First-principles data

* Na3Se6UY2 (C2/m): r2SCAN+rVV10 magnitude of the spin contribution to the uranium magnetic moment in the presence of SOC 2.54 μ_B, spin contribution to the total magnetic moment with SOC 2.88 μB per formula unit
* CrIr3Rh (Cm): r2SCAN magnitude of the spin contribution to the rhodium magnetic moment in the presence of SOC 0.15 μ_B, spin contribution to the total magnetic moment with SOC 0.11 μB per formula unit